| Formula | Symmetry | Case | Theory | Remark | log₁₀(N_vac/N_host) for a trapped F fraction of 0.5 at T = 100 °C | log₁₀(N_vac/N_host) for a trapped F fraction of 0.5 at T = 400 °C | log₁₀(N_vac/N_host) for a trapped F fraction of 0.5 at T = 800 °C |
|---|---|---|---|---|---|---|---|
| iridium | Fm-3m | bound vacancy–fluorine pair | PBEsol on rescaled r2SCAN geometries | not checked against measurements | -61.3 | -34.7 | -22.4 |
| nickel monosilicide | Pnma | F bound to the Ni vacancy | r2SCAN+rVV10 on rescaled r2SCAN geometries | not checked against measurements | -26.2 | -14.6 | -9.3 |
| titanium disilicide | Fddd | F bound to the Ti vacancy | RPBE on rescaled r2SCAN geometries | not checked against measurements | -25.2 | -14.2 | -9.1 |
| tantalum mononitride | P-62m | F bound to the Ta vacancy, the lowest of the inequivalent Ta sites | PBEsol on rescaled r2SCAN geometries | not checked against measurements | -26.5 | -15.1 | -9.8 |
| copper dialuminide | I4/mcm | F bound to the Al vacancy | PBEsol on rescaled r2SCAN geometries | not checked against measurements | -9.3 | -5.5 | -3.7 |
| dinickel silicide | Pnma | F bound to the Ni vacancy, the lowest of the inequivalent Ni sites | r2SCAN+rVV10 on rescaled r2SCAN geometries | not checked against measurements | -27.5 | -15.4 | -9.8 |
| trimolybdenum silicide | Pm-3n | F bound to the Si vacancy | r²SCAN | not checked against measurements | -43.9 | -24.7 | -15.8 |
| RuAl | Pm-3m | F trapped at a vacancy of Ru | PBEsol on rescaled r2SCAN geometries | not checked against measurements | -43.2 | -24.3 | -15.6 |
| platinum dialuminide | Fm-3m | F bound to the Al vacancy | RPBE on rescaled r2SCAN geometries | not checked against measurements; a lower, broken-up form of the interstitial isn't counted | -12.3 | -7.0 | -4.5 |
| cobalt | Fm-3m | bound vacancy–fluorine pair, ferromagnetic | r2SCAN on rescaled RPBE geometries | not checked against measurements; this functional tends to overestimate metals' moments | -31.0 | -17.9 | -11.9 |
| Ni | Fm-3m | F trapped at a vacancy, ferromagnetic | RPBE | not checked against measurements | -34.9 | -20.2 | -13.4 |
| hafnium mononitride | Fm-3m | F bound to the N vacancy | r2SCAN+rVV10 on rescaled r2SCAN geometries | not checked against measurements | -30.8 | -17.7 | -11.7 |